DFT results

* reaction HfCpCl3* + SiCl3* → HfCpCl2* + SiCl4* on Si-terminated HfSi(210) (axes b < c < a): harmonic transition-state theory on r2SCAN+rVV10//rev-vdW-DF2 (remark: the same calculation in rev-vdW-DF2 missed its lab check on barriers; a lower minimum than the products' lies just after the saddle) log10 of the backward rate constant in s⁻¹ (300 °C, per site at unit coverages) 13.1
* reaction Si2H6* → 2 SiH3* on Ir(111) precovered with 2.5 Me-amd per nm², 1.61 nm² cell, Me-amd: N,N'-dimethylacetamidinate: harmonic transition-state theory on rev-vdW-DF2 (remark: this method missed its lab check on clean surfaces' barriers; a bond is so stretched that an adsorbate may be little more than its pieces; the path may rise further; only an estimate, as no saddle converged) log10 of the backward rate constant in s⁻¹ (300 °C, per site at unit coverages) -23.8
* bond scission SiH2Cl2* → SiH2Cl* + Cl* on Ni/Si-terminated NiSi(111) bearing 1.9 coadsorbed dimethylaminopropoxide (dmap) per nm², 1.54 nm² cell, dmap: 1-dimethylamino-2-propoxide: harmonic transition-state theory on r2SCAN+rVV10//rev-vdW-DF2 (remark: the same calculation in rev-vdW-DF2 missed its lab check on clean surfaces' barriers; the layer has a lower arrangement that the search missed; the barrier may be too high, as the path starts above the reactants' lowest state; only an estimate, as no saddle converged) log10 of the backward rate constant in s⁻¹ (300 °C, per site at unit coverages) -4.4, log10 of the reaction probability per collision from the gas (300 °C, if the layer doesn't block it) -4.8
* reaction AlH2(acac)* → AlH2* + acac* on Al-terminated NiAl(100), acac: acetylacetonate: harmonic transition-state theory on RPBE//rev-vdW-DF2 log10 of the backward rate constant in s⁻¹ (300 °C, per site at unit coverages) 7.4, log10 of the reaction probability per collision from the gas (300 °C) 0.0
* loss of one H atom from adsorbed RuH(PF3)4 to the Ru(0001) surface, leaving Ru(PF3)4* and H*: harmonic transition-state theory on r2SCAN+rVV10//rev-vdW-DF2 (remark: the same calculation in rev-vdW-DF2 missed its lab check on barriers) log10 of the backward rate constant in s⁻¹ (300 °C, per site at unit coverages) 9.3
* HCOOH* → COOH* + H* on Mo(321) already carrying 9.0 × 10¹⁴ CO/cm², supercell area of 1.11 nm²: harmonic transition-state theory on r2SCAN+rVV10//rev-vdW-DF2 (remark: the same calculation in rev-vdW-DF2 missed its lab check on clean surfaces' barriers; the layer rearranges into a higher form than its reference, and a lower one may exist; the layer has a lower arrangement that the search missed; the search may have missed a lower arrangement of the layer) log10 of the backward rate constant in s⁻¹ (300 °C, per site at unit coverages) 5.1
* the reaction SiH2I2* → SiH2I* + I* on Co/Si-terminated CoSi(100) precovered with 1.9 (EtCp) per nm², 1.56 nm² cell: harmonic transition-state theory on rev-vdW-DF2 (remark: this method missed its lab check on clean surfaces' barriers; the barrier may be too low, as DFT didn't follow the whole path) log10 of the backward rate constant in s⁻¹ (300 °C, per site at unit coverages) -0.9, log10 of the reaction probability per collision from the gas (300 °C, if the layer doesn't block it) 0.0
* surface reaction NH3_ads → NH2_ads + H_ads on Rh(111) with 11.9 × 10¹⁴ cm⁻² of preadsorbed F, supercell area of 1.01 nm²: harmonic transition-state theory on rev-vdW-DF2 (remark: this method missed its lab check on clean surfaces' barriers; the layer rearranges into a higher form than its reference, and a lower one may exist) log10 of the backward rate constant in s⁻¹ (300 °C, per site at unit coverages) 9.7
* elementary step Al(CH3)2Cl* + RuCl4* → Al(CH3)2Cl2* + RuCl3* on Al/Ru-terminated RuAl(110): harmonic transition-state theory on rev-vdW-DF2 (remark: this method missed its lab check on barriers; a bond is so stretched that an adsorbate may be little more than its pieces; close to its periodic image, so may depend on the cell's size; only an estimate, as no saddle converged; further bonds break past the saddle) log10 of the backward rate constant in s⁻¹ (300 °C, per site at unit coverages) 4.5
* reaction NiCp(NO)* + H* → Ni(NO)* + CpH* on Ni(111): harmonic transition-state theory on RPBE//rev-vdW-DF2 (remark: a ligand is bound by another atom than usual; the path's real top is probably higher; only an estimate, as no saddle converged) log10 of the backward rate constant in s⁻¹ (300 °C, per site at unit coverages) 6.5